Calculated properties

Ta2WMoSi8 [Cmm2] | DFT (PBEsol) | volume 13.9 Å³ per atom
wolframite InTaO4 [P2/c], (001) surface, 5.2 Å film | HSE06@PBE | electron affinity 3.63 eV